Calculated properties

W(110) clean surface, reaction MoOCl4 → MoOCl3* + Cl* (dissociative adsorption), 1.13 nm² cell | RPBE//r2SCAN+rVV10 (remark: not checked against measurements) | energy change on going from the separated reactants to the product: -4.31 eV
amorphous In-Ga-Zn oxide (In:Ga:Zn = 3:1:1), O atom (neighbours In at 2.10 Å (which has 5 O), In at 2.16 Å (4 O), In at 2.26 Å (6 O), In at 2.45 Å (6 O); 2.27 Å from the defect) at an O vacancy (charge +2; the missing O was bonded to 3 In; nearest metals In at 2.1 Å, In at 2.2 Å, In at 2.3 Å, In at 3.2 Å and In at 3.3 Å) | LAK with a full core hole on r2SCAN geometries (remark: such values missed their lab check; a learned potential made the glass) | defect-induced shift of the same atom's O K-edge onset: -0.53 eV | shift in the center of gravity of the O K-edge absorption relative to the same atom without the defect: -0.03 eV
H-covered diamond(111), reaction CH3(g) + H* → CH4(g) (abstraction by a radical) at a surface C atom, 0.88 nm² cell | ωB97M-V//r2SCAN+rVV10 (remark: r2SCAN+rVV10 missed its lab check on barriers) | activation barrier relative to the adsorbed state: 0.53 eV | apparent activation energy (TS relative to the separated reactants): 0.39 eV | reverse reaction barrier relative to the adsorbed product state: 0.76 eV | overall energy barrier including desorption (largest rise from any state to a later one): 0.53 eV
a-SiBCN (8 at.% H, Si$_{28}$B$_{24}$N$_{54}$C$_8$H$_{10}$ supercell), one Ne atom, at one cell's lowest site, centred 2.4 Å from the nearest atom of the undisturbed glass, closest contact Ne to H 2.42 Å | r2SCAN on r2SCAN+rVV10 geometries (remark: not checked against measurements; the glass is a bond-switching model) | solution energy (relative to the free gas, negative if bound): -0.06 eV